Calculated properties

the gas-phase dissociation TaMe2 → TaMe + CH3
functional: ωB97M-V//ωB97X-D3(BJ)
remark: not checked against measurements
bond dissociation energy at 0 K: 3.05 eV

gas-phase dissociation In(EtCp)Me → In(EtCp) + CH3
functional: PBE0-D3(BJ)//ωB97X-D3(BJ)
remark: not checked against measurements
bond dissociation energy at 0 K: 0.27 eV

the gas-phase dissociation Rh(hfac)(cod) → Rh(cod) + hfac, cod: 1,5-cyclooctadiene, hfac: hexafluoroacetylacetonato
functional: B2GP-PLYP-D3(BJ)//ωB97X-D3(BJ)
remark: not checked against measurements
bond dissociation energy at 0 K: 4.98 eV

the gas-phase dissociation AlCl2Br → AlCl2 + Br
functional: CCSD(T)//ωB97X-D3(BJ)
remark: not checked against measurements
bond dissociation energy at 0 K: 4.25 eV

gas-phase dissociation WF5(SMe) → WF5 + SMe
functional: ωB97M-V//ωB97X-D3(BJ)
remark: not checked against measurements
bond dissociation energy at 0 K: 2.13 eV

gas-phase dissociation HfCpCl3 → HfCl3 + Cp
functional: B2GP-PLYP-D3(BJ)//ωB97X-D3(BJ)
remark: not checked against measurements
bond dissociation energy at 0 K: 4.69 eV

gas-phase dissociation GeMe3(O2CH) → GeMe3 + O2CH
functional: ωB97M-V//ωB97X-D3(BJ)
remark: not checked against measurements
bond dissociation energy at 0 K: 4.61 eV

gas-phase dissociation MgHEt → MgH + C2H5
functional: ωB97M-V//ωB97X-D3(BJ)
remark: not checked against measurements
bond dissociation energy at 0 K: 2.47 eV

gas-phase dissociation CH2=CHCN → C2H3 + CN, parent molecule: acrylonitrile
functional: ωB97M-V//ωB97X-D3(BJ)
remark: not checked against measurements
bond dissociation energy at 0 K: 5.91 eV

the gas-phase dissociation InMeI2 → InI2 + CH3
functional: CCSD(T)//ωB97X-D3(BJ)
remark: not checked against measurements
bond dissociation energy at 0 K: 2.52 eV

gas-phase dissociation SiEt(OMe)3 → SiEt(OMe)2 + OCH3
functional: PBE0-D3(BJ)//ωB97X-D3(BJ)
remark: not checked against measurements
bond dissociation energy at 0 K: 4.93 eV

gas-phase dissociation AlMe3(OH2) → AlMe2(OH2) + CH3
functional: B2GP-PLYP-D3(BJ)//ωB97X-D3(BJ)
remark: not checked against measurements
bond dissociation energy at 0 K: 3.60 eV

H<sub>2</sub>NO + H channel of gas-phase NH<sub>2</sub>OH dissociation, parent molecule: hydroxylamine
functional: CCSD(T)//ωB97X-D3(BJ)
remark: not checked against measurements
bond dissociation energy at 0 K: 3.27 eV

RhBr<sub>2</sub> + Br channel of gas-phase RhBr<sub>3</sub> dissociation
functional: B2GP-PLYP-D3(BJ)//ωB97X-D3(BJ)
remark: not checked against measurements; a ground state's spin is unsure
bond dissociation energy at 0 K: 2.15 eV

CHClI + H channel of gas-phase CH<sub>2</sub>ClI dissociation
functional: ωB97M-V//ωB97X-D3(BJ)
remark: not checked against measurements
bond dissociation energy at 0 K: 4.07 eV

gas-phase dissociation ZnEt(NMe2) → ZnEt + NMe2
functional: ωB97M-V//ωB97X-D3(BJ)
remark: not checked against measurements
bond dissociation energy at 0 K: 2.90 eV

homolytic cleavage of the Ge–Cl bond in gaseous GeCl
functional: ωB97M-V//ωB97X-D3(BJ)
remark: not checked against measurements; an atom's spin-orbit lowering may be too small
bond dissociation energy at 0 K: 4.07 eV

loss of C<sub>2</sub>H<sub>4</sub> from Ni(C<sub>2</sub>H<sub>4</sub>)(CO)<sub>2</sub> to give Ni(CO)<sub>2</sub> in the gas phase
functional: B2GP-PLYP-D3(BJ)//ωB97X-D3(BJ)
remark: not checked against measurements
bond dissociation energy at 0 K: 1.56 eV

the gas-phase dissociation Ge(OH)(dmamp) → Ge(dmamp) + OH, dmamp: 1-dimethylamino-2-methyl-2-propoxo
functional: ωB97M-V//ωB97X-D3(BJ)
remark: not checked against measurements
bond dissociation energy at 0 K: 4.47 eV

gas-phase dissociation BH2(SMe) → BH2 + SMe
functional: ωB97M-V//ωB97X-D3(BJ)
remark: not checked against measurements
bond dissociation energy at 0 K: 4.81 eV

loss of NSi<sub>2</sub>H<sub>6</sub> from GaCl<sub>2</sub>(NSi<sub>2</sub>H<sub>6</sub>) to give GaCl<sub>2</sub> in the gas phase
functional: PBE0-D3(BJ)//ωB97X-D3(BJ)
remark: not checked against measurements
bond dissociation energy at 0 K: 3.76 eV

CBr<sub>2</sub>I + F channel of gas-phase CFBr<sub>2</sub>I dissociation
functional: ωB97M-V//ωB97X-D3(BJ)
remark: not checked against measurements
bond dissociation energy at 0 K: 4.42 eV

ZrH<sub>2</sub> + O channel of gas-phase Zr(O)H<sub>2</sub> dissociation
functional: PBE0-D3(BJ)//ωB97X-D3(BJ)
remark: not checked against measurements
bond dissociation energy at 0 K: 7.67 eV

OsOF + O channel of gas-phase OsO<sub>2</sub>F dissociation
functional: CCSD(T)//ωB97X-D3(BJ)
remark: not checked against measurements; some of this molecule's thresholds have a large triples correction
bond dissociation energy at 0 K: 6.08 eV